{"formula": "Bi_5 cluster supported on bare rutile TiO₂(110)", "case": "minimum-energy surface-parallel geometry", "xc": "r2SCAN+rVV10", "remark": "depends on the slab's thickness", "minimum Bi–Bi distance within the cluster [angstrom]": 2.85, "min. distance to a surface oxygen atom [angstrom]": 2.17, "Bader net charge on the supported cluster (positive = electron-deficient) [e]": 1.09, "total Hirshfeld spin moment of the cluster [μ_B]": 0.0, "E_adh (vs. isolated cluster at its as-adsorbed geometry, positive if bound) [eV]": 2.40}
{"formula": "supported Bi_3 cluster on bare NiAl(110)", "case": "minimum-energy surface-parallel geometry", "xc": "r2SCAN+rVV10", "minimum Bi–Bi distance within the cluster [angstrom]": 3.23, "min. distance to a surface nickel atom [angstrom]": 2.62, "Bader net charge on the supported cluster (positive = electron-deficient) [e]": -0.42, "total Hirshfeld spin moment of the cluster [μ_B]": 0.0, "E_adh (vs. isolated cluster at its as-adsorbed geometry, positive if bound) [eV]": 7.92}